{"compound": "reaction Ir(EtCp)(chd)* → Ir(cyclo[CH2CHCHCHCHCH])(EtCp)* + H* on Ir(111) precovered with 5.6 NH per nm²", "system": "1.61 nm² cell, chd: 1,3-cyclohexadiene", "method": "harmonic transition-state theory on r2SCAN+rVV10//rev-vdW-DF2", "remark": "the same calculation in rev-vdW-DF2 missed its lab check on clean surfaces' barriers; counts from the reactant's rearranged layer; the search may have missed a lower arrangement of the layer; any barrier to entering the layer is left out; may be too fast, as any rise to the separated fragments isn't counted", "base-10 logarithm of the reaction probability per incident gas molecule at 300 °C, if not blocked by the layer": -4.6}